Simulation summary

Q: What does DFT (r2SCAN) give for Zr2CBr2 MXene?
A: The computed energy gap is 0.00 eV.

Q: What does DFT (PBEsol) give for Ni8Si (I4/mmm, No. 139)?
A: The computed energy gap is 0.00 eV.

Task: estimate the hybrid DFT (HSE06) result for magnesium orthovanadate (Cmce, No. 64).
Answer: computed energy gap 4.98 eV
As measured, it has an optical gap of 3.85 eV (fundamental absorption boundary, optical absorption).

Q: What does G0W0 with spin-orbit coupling give for Ba5Si2N6 (P212121, No. 19)?
A: The computed energy gap is 2.56 eV.

Q: What does DFT (r2SCAN) give for TcRu (P-6m2, No. 187)?
A: The computed energy gap is 0.00 eV.

Task: estimate the hybrid DFT (HSE06) result for Si8Se7S (P-1, No. 2).
Answer: computed energy gap 0.55 eV

Task: estimate the r²SCAN+rVV10 result for SrMg8Zn3Te12 (P1, No. 1).
Answer: computed energy gap 2.52 eV

Q: What does DD-r²SCANH with spin-orbit coupling give for Al2MoO6 (P42/mnm, No. 136)?
A: The computed energy gap is 2.76 eV.

Task: estimate the an optimally tuned hybrid with spin-orbit coupling result for GeSi3O8 (Immm, No. 71).
Answer: computed energy gap 7.61 eV

Q: What does hybrid DFT (HSE06) give for GdRuO4 (C2/c)?
A: The computed energy gap is 2.20 eV.

Task: estimate the DD-RSH-CAM with spin-orbit coupling result for ZnInAsSe (R3m, No. 160).
Answer: computed energy gap 1.15 eV

Q: What does HSE06+D3 give for HgAu2GeTe2Se2 (C2, No. 5)?
A: The computed energy gap is 1.56 eV.

Q: What does hybrid DFT (HSE06) give for YBi3S6 (P21/m, No. 11)?
A: The computed energy gap is 1.79 eV.

Task: estimate the hybrid DFT (HSE06) result for Cd2SnGeP4 (I-4, No. 82).
Answer: computed energy gap 1.47 eV

Q: What does DFT (r2SCAN) give for Nb10Ge7 (P-31m)?
A: The computed energy gap is 0.00 eV.

Task: estimate the hybrid DFT (HSE06) result for Na3SF (Pnma).
Answer: computed energy gap 3.73 eV

Q: What does hybrid DFT (HSE06) give for ZnTiNb2O8 (Cm)?
A: The computed energy gap is 3.77 eV.

Q: What does hybrid DFT (HSE06) give for HfTeO5 (C2/c)?
A: The computed energy gap is 3.96 eV.

Task: estimate the G0W0 with spin-orbit coupling result for La3Ag3Bi4 (I-43d, No. 220).
Answer: computed energy gap 0.53 eV

Q: What does hybrid DFT (HSE06) give for Mg2GeSe4 (I-42m, No. 121)?
A: The computed energy gap is 3.01 eV.
When Mg2GeSe4 (orthorhombic, Pnma) is measured, the band gap is 2.02 eV (single crystal).

Q: What does DD-r²SCANH with spin-orbit coupling give for Cs6CdSe4 (P63mc, No. 186)?
A: The computed energy gap is 3.32 eV.

Q: What does hybrid DFT (HSE06) give for Sn15GeH64 (P1, No. 1)?
A: The computed energy gap is 6.10 eV.

Task: estimate the G0W0 with spin-orbit coupling result for InSbS3 (Pnma).
Answer: computed energy gap 2.25 eV

Task: estimate the DD-r²SCANH with spin-orbit coupling result for chalcopyrite silver gallium diselenide (I-42d, No. 122).
Answer: computed energy gap 1.52 eV
Experimentally, AgGaSe2 (I-42d) has a band gap of 1.83 eV (chalcopyrite, 300 K).